First-principles data

According to rev-vdW-DF2 on r²SCAN+rVV10 geometries, one Ar atom in amorphous phase of ZrSiO4 (remark: not checked against measurements; a learned potential made the glass) has a median permeation barrier over 5 cells (highest point on the lowest-barrier path through the glass, relative to the free gas) of 2.70 eV and a median diffusion barrier over 5 cells (highest point on the lowest-barrier path through the glass, relative to the lowest-energy site) of 2.30 eV.
At the r²SCAN ΔSCF level, an In atom (with a share of the trapped electrons; neighbours O at 2.17, 2.19, 2.20 and 2.39 Å; nearest metal In at 2.97 Å; 1.95 Å from the defect) at an O vacancy with one H 3.6 Å away (charge -1; as H on metal; the missing O was bonded to 3 In and 1 Zn; the metals nearest to the vacant site are In at 1.7 Å, In at 2.0 Å, In at 2.3 Å, In at 3.5 Å and In at 3.9 Å) in amorphous phase of In-Ga-Zn-O with 10:1:1 cation stoichiometry (remark: not checked against measurements; a learned potential made the glass; it may ionize in a larger cell; metals trap two of the electrons, and in HSE06 such forms are almost never as stable as charge +1; without the cell's charged background, about 0.2 eV higher per unit of positive charge) shows an indium 3d core-level binding energy minus its mean value in the film without defects of -0.66 eV.
At the DFT-HSE06 level, Nb substituting for Hf adjacent to F at an interstitial site in baddeleyite-type hafnium dioxide (charge -1, spin 1/2, about C1 symmetry, nucleus: F with 2 Hf at 2.14 to 2.25 Å, 4 O at 2.26 to 2.46 Å and 1 Nb at 2.50 Å, part of the defect, 2.5 Å from the atom with the most spin) shows a local spin population from Voronoi analysis of 0.011 electrons.
At the r²SCAN on r²SCAN+rVV10 geometries level, a Ta atom (in Cl4Ta; bonded to 4 Cl, and to N of the surface) of the adsorbed product of the step N-H* + TaCl5 → N-TaCl4* + HCl on Si3N4(0001) (β phase, NH2: 6.0 nm⁻², NH: 6.0 nm⁻²) (areal coverage of 0.67 per square nanometer) (remark: the product may have lower forms) shows a Bader atomic charge q(Ta) in the electronic ground state of 2.46 e, a q_Bader(Ta) with the core hole (hole charge included) of 2.21 e and an extra electrons in the adsorbate's Bader volumes with the core hole relative to the ground state (overestimate of charge transfer) of 0.52.
According to LAK on r²SCAN geometries, an O atom (neighbours Zn at 1.93 Å (which has 4 O), In at 2.13 Å (6 O), In at 2.20 Å (5 O); 2.59 Å from the defect) at interstitial H (charge -1; as H on metal; nearest metals In at 1.9 Å, In at 2.1 Å, Zn at 2.7 Å, Zn at 2.9 Å and In at 3.1 Å) in amorphous phase of In-Ga-Zn-O with 5:1:6 cation stoichiometry (remark: such values missed their lab check; a learned potential made the glass; usually not the lowest form at this charge) has a ¹⁷O quadrupolar coupling constant C_Q of 2.12 MHz and a quadrupolar asymmetry parameter η_Q of 0.48.
At the LAK on r²SCAN geometries level, an O atom (bonded to 4 In; 3.78 Å from the defect) at interstitial H (charge -1; as H on metal; nearest metals Zn at 1.7 Å, In at 1.9 Å, In at 3.1 Å, Zn at 3.2 Å and In at 3.2 Å) in amorphous In-Ga-Zn oxide (In:Ga:Zn = 4:1:1) (remark: such values missed their lab check; a learned potential made the glass; usually not the lowest form at this charge) shows a ¹⁷O quadrupolar coupling constant C_Q of -3.06 MHz.
According to RPBE molecular dynamics, one impact of a neutral 25 eV Kr atom on Si(100)-(2×1), with one Cl on each dimer atom (incident along the normal, aimed at a point 0.1 Å from the highest Si atom, on a line that passes 0.75 Å from Cl 1.9 Å above the top and 0.10 Å from Si at the top, slab at 0 K) (remark: not checked against measurements; one trajectory, not a mean) has a reflected Kr kinetic energy of 1.49 eV and a ratio of outgoing to incoming kinetic energy for scattered krypton of 5.9 %.
According to r²SCAN+rVV10, the band of the symmetric Mo-Si stretch of SiH bonded to three Mo (one mode per cell) at the reacting site after the step SiH4 → SiH3* + H* on bare Mo(110) (1.1 nm² cell) (remark: such values missed their lab check in r2SCAN+rVV10; the product may have lower forms) has a harmonic vibrational frequency of 371 cm⁻¹ and a harmonic vibrational frequency upon H-to-D isotopic substitution of 356 cm⁻¹.
At the DFT-r2SCAN level, Ga substituting for Al adjacent to an Al-site vacancy in 2H-aluminium nitride (total spin moment of 1 μB in the -2 charge state and 0 μB in the -3 charge state, with a metastable structure in the -2 charge state) (remark: such values missed their lab check) shows a FWHM at 0 K of the luminescence from electron capture by a centre of charge -2 of 0.50 eV and an emission FWHM at 0 K for hole capture in charge state -3 of 0.40 eV.
At the PBEsol (partly with r²SCAN force constants) + T-matrix and Boltzmann transport level, Mn substituting for Si in 4H-carborundum (space group P63mc) (quasicubic silicon position in the 4H lattice, net charge -1, 4 unpaired e⁻, defect conc. 1 x 10^20 cm^-3, free-carrier scattering not included) (remark: the same calculation in r2SCAN missed its lab check on dopants that give free carriers; leaves out scattering by the defect's spin or reorientation; rough, as its electronic state depends on the k-points; rough, as an atom is too loosely held to be harmonic; sensitive to a small gap between the defect's levels) shows a mean rate of pure mass-difference scattering of phonons by defects at 2 THz of 0.082 ns⁻¹, a mean rate of pure mass-difference scattering of phonons by defects at 3 THz of 0.48 ns⁻¹, a mean rate of pure mass-difference scattering of phonons by defects at 4 THz of 1.9 ns⁻¹, a mean rate of pure mass-difference scattering of phonons by defects at 6 THz of 25 ns⁻¹, a mean rate of pure mass-difference scattering of phonons by defects at 8 THz of 83 ns⁻¹ and a mean rate of pure mass-difference scattering of phonons by defects at 12 THz of 39 ns⁻¹.
At the r²SCAN+rVV10 level, one N2 molecule in amorphous phase of Sc2O3 (site of lowest insertion energy in one supercell, nearest atom of the unperturbed glass 2.39 Å from its center, tightest contact N–Sc 2.44 Å, thermal motion neglected) (remark: a learned potential made the glass; for the intact gas, which may also react with the glass) shows a net charge of the molecule from Bader analysis of -0.19 e, a bond distance within the molecule of 1.120 angstrom, a maximum displacement magnitude among the glass matrix atoms of 0.21 angstrom and a strain energy E_strain of the host glass of 0.25 eV.
According to DFT-r2SCAN, Ti at the Ir(111)/3C-SiC(111) coincidence interface with Si-terminated SiC (one solute per 0.77 nm² of interface, lattice-matched at 4:3 surface cells with a 30° twist, mismatch strain of 1.9% and 1.9% taken up by SiC) (remark: not checked against measurements; an idealized interface, with no sites tried inside the SiC; the conductor would break within itself first; includes a transfer of charge that parted faces wouldn't have) has an E_seg,FS (solute, bulk Ir substitutional site to SiC fracture surface, negative if bound) of 2.64 eV.
According to HISS, oxygen interstitial close to the amorphous Al2O3/amorphous In3GaZn2O8 interface (1.3 Å inside a-Al2O3 from interface 1, coordinated by 2 O (q = +2) or 3 Al (q = -2), E_F = E_V of a-In3GaZn2O8, O2 molecule reference) (remark: one site in one model; includes a wider rearrangement of the stack; not converged with the cell's size; not checked against measurements) has a formation energy of the 0 charge state of 1.57 eV.
According to TASK on r²SCAN geometries, Ge_Ga-doped α-Ga2O3 (R-3c) at 3.12% Ga-site occupancy (1.3×10^21 cm^-3) (periodically doped with neutral impurities, r2SCAN cell parameters from before doping, excluding SOC) (remark: not checked against measurements) has a Fermi level relative to the conduction band minimum of 1.190 eV.
According to RPBE//r²SCAN+rVV10, the reaction Ga(C2H5)3(g) → Ga(C2H5)2* + C2H5* (dissociative adsorption) at two atoms of one trimer (bare As and bare As) on clean InAs(111)B-2×2 (1.92 nm² cell) (remark: not checked against measurements; other bonds change too) has an E_rxn (product vs. separated reactants) of 0.93 eV.
According to DD-PBE0 on HSE06 geometries, Rh substituting for Ga in alpha-gallium(III) nitride (charge -1, spin 3/2, about C3v symmetry, nucleus: Ga with 4 N at 1.93 to 1.95 Å, 6.38 Å from the atom with the most spin, mean of 6 alike) (remark: the sign means little, as η is near 1) has a C_Q(⁶⁹Ga) of -3.86 MHz.
At the HSE06 on r²SCAN geometries level, a Ga atom (bonded to 5 O; 3.58 Å from the defect) at an O vacancy (charge +2; the missing O was bonded to 1 In and 3 Ga; nearest metals Ga at 2.2 Å, Ga at 2.3 Å, Ga at 2.3 Å, In at 2.7 Å and Ga at 3.0 Å) in a-In-Ga-O (cation ratio In:Ga = 1:1) (remark: such values missed their lab check; a learned potential made the glass) shows a ⁷¹Ga C_Q of -14.0 MHz.
At the DFT (LDA) level, (La, N) co-substituted perovskite BaZrO3 (1 La on Ba sites and 1 N on O sites per 8 formula units) (most stable configuration found, fully relaxed, P1 symmetry, pseudocubic a ≤ b ≤ c) (remark: the same calculation in PBEsol on the r2SCAN+rVV10 structure missed its lab check) shows an aa component of the electronic dielectric tensor of 5.08, an ε^∞_bb of 5.08 and a high-frequency dielectric constant along c of 5.34.
At the HSE06 ΔSCF on r²SCAN geometries level, Be substituting for B adjacent to S substituting for N in c-boron nitride (charge 0, atom: B with 3 N at 1.54 Å and 1 S at 1.77 Å, 1.8 Å from the defect) (remark: such values missed their lab check, which had only other elements) shows a change in boron 1s binding energy from its perfect-crystal value of -0.21 eV.
According to DFT-r2SCAN, Se substituting for P at the In core of a 90° Shockley partial in InP (indium(III) phosphide) (space group F-43m) (Burgers vector 1/6⟨112⟩, line along ⟨110⟩, glide plane (111), core structure: glide set, with the double-period reconstruction, one defect per 16.7 Å of line) has a shortest bond length of Se at the dislocation core in the +1 charge state of 2.69 angstrom, a Löwdin atomic charge of Se at the dislocation core (defect charge state +1) of -0.20 e, a distance r from the core center, most stable site, charge state +1 of 0.6 angstrom and an excess Voronoi volume of its most stable site in the clean dislocation core, for charge state +1 of 0.6 %.
According to r²SCAN-D4//rev-vdW-DF2, solid Er(C2H12B2N)3(thf) (C2H12B2N has SMILES [BH3-][N+]([BH3-])(C)C) (molecular crystal, space group Pca21, 8 formula units per primitive cell, an ordered model of a disordered crystal) (remark: the same calculation in rev-vdW-DF2 missed its lab check on differences between like compounds) has a vibrationless sublimation energy Δ_subE at 0 K of 115.5 kJ/mol, an enthalpy of sublimation at 298 K, estimated as the static sublimation energy minus 2RT of 110.6 kJ/mol and a D4 London dispersion contribution to the sublimation energy (no vibrations) of 78.3 kJ/mol.
At the ωB97M(2) with measured sublimation enthalpies level, the reaction Rh(acac)(cod)(g) + 22 HCOOH(g) → Rh(s) + 35 CO(g) + 41/2 H2(g) + 11 H2O(g) (acac: acetylacetonate, cod: 1,5-cyclooctadiene) (remark: the same calculation in ωB97M-V missed its lab check) shows a reaction enthalpy ΔH at T = 298 K of 22.36 eV.
According to BEEF-vdW on rev-vdW-DF2 geometries, an ordered monolayer of the phosphonic acid C2H7O3P (R-PO(OH)2 → RPO3H* + ½ H2, R = ethyl) on bare (111)-oriented iridium surface (1-molecule cell, 5.24 molecules/nm²) (remark: this kind of calculation missed its lab check; such changes were mostly too negative) has a work-function modification Δϕ due to the coating of -2.63 eV.
According to RPBE//r²SCAN+rVV10, the reaction HF(g) → HF(surface, split or whole) on initially bare α-MoO3(010), after adsorbing 7.0 HF per nm² (1.29 nm² cell) (remark: not checked against measurements; a rebuilt layer, which a real surface needn't reach; the slab may be too thin) has a mean energy of reaction for building up this coverage from zero of -0.32 eV and an incremental reaction energy, averaged from 5.4 per nm² up to this coverage of -0.38 eV.